Calculated properties

- HfSi6Te8 in R-3: r2SCAN+rVV10 sliding barrier ΔE_slide 7.73 meV/Å^2, energy barrier for interlayer sliding at the more resistant gap if two exist 7.73 meV/Å^2
- Ga4Ti2Zr in No. 139: r2SCAN meta-GGA volumetric mass density 6.68 g/cc, E_compound − E_competing phases -6 meV/atom, cohesive energy of the solid 4.36 eV per atom, DOS at the Fermi level 0.62 per eV per atom
- Ga3Au3Li in No. 148, (10-10) surface: r2SCAN meta-GGA work function φ 4.28 eV
- ordered Ga1.5Al0.5O3 in No. 2, Li interstitial: the study of a defect (r2SCAN, against HSE06's band edges) ΔHf of the defect at EF = E_VBM + Eg/2 in its most favorable growth limit 1.06 eV, formation energy of interstitial Li at mid-gap, referenced to elemental Li -1.28 eV
- Zr6ON2 in Pnnm: r2SCAN+rVV10 E_form -1.60 eV per atom
- Mo3TiAs4 in No. 6, (10-1) surface: r2SCAN+rVV10 specific surface energy 1.46 J/m2
- Bi2Sr in No. 11, (10-2) surface: r2SCAN meta-GGA work function φ 3.40 eV
- In7BiSi8O28 in No. 5, (111) surface: r2SCAN meta-GGA specific surface energy 1.03 J/m2
- La17BiSc6O36 in P1: HSE06 hybrid DFT net spin moment 0.00 μ_B/atom
- Bi3TlCs4 in No. 25: r2SCAN+rVV10 average volume per atom 50.0 Å3/atom
- Al3Pt4Ca2 in No. 64: r2SCAN meta-GGA volumetric mass density 9.76 g/cc, E_compound − E_competing phases 9 meV/atom, cohesive energy of the solid 5.29 eV per atom, DOS at the Fermi level 0.34 per eV per atom
- Cu2BaO2 in No. 141: TASK theoretical direct–fundamental bandgap difference (TASK) 0.00 eV
- Bi3Ta12NbO36 in P1: r2SCAN meta-GGA (remark: the magnetic order is undecided) net spin moment 0.04 μ_B/atom
- δ-Pd2Al3 in P-3m1: r2SCAN meta-GGA volumetric mass density 6.14 g/cc, cohesive energy of the solid 4.60 eV per atom, DOS at the Fermi level 0.217 per eV per atom; vs experiment: density = 6.132 g/cm³ (X-ray)
- GaAuAg3 in No. 62: r2SCAN meta-GGA bulk modulus 105 GPa
- A15 Mo3Si in Pm-3n, (100) surface: DFT (PBEsol) work function φ 4.44 eV
- WCoTeO6 in No. 18: r2SCAN+U+rVV10 energy of exfoliation 37.3 meV/Å^2, exfoliation energy without dispersion correction 17.22 meV/Å^2
- Ni7Mo9P6 in No. 2: r2SCAN meta-GGA shear modulus of elasticity 86 GPa, elastic modulus 234 GPa
- Ge5Te6 in R-3m: r2SCAN meta-GGA volumetric mass density 6.15 g/cc, E_compound − E_competing phases 40 meV/atom, cohesive energy of the solid 3.02 eV per atom, DOS at the Fermi level 0.59 per eV per atom
- PtCaF6 in No. 148: r2SCAN+rVV10 bulk modulus 31 GPa
- NbS in No. 187: r2SCAN, harmonic minimum optical phonon frequency at q = 0 (r2SCAN, imaginary given as negative) 355 1/cm, maximum Γ-point phonon frequency ω_max (r²SCAN, no non-analytic term correction) 365 1/cm, softest cell-doubling zone-boundary phonon in r2SCAN (imaginary frequencies given as negative) 114 1/cm, largest imaginary phonon frequency (r2SCAN, given as negative, 0 if none) 0 1/cm, r²SCAN maximum phonon frequency ω_max 387 1/cm, average phonon frequency ⟨ω⟩ calculated with r2SCAN 247 1/cm
- Al4Fe3Mn2 in No. 139, elements: metals: r2SCAN meta-GGA lowest formation energy of an AB + BA antisite defect pair -0.19 eV
- Ti6AlC4 in Cmcm, (001) surface: r2SCAN meta-GGA specific surface energy 1.99 J/m2
- PtLa3Ge3 in No. 44: r2SCAN meta-GGA bulk modulus 72 GPa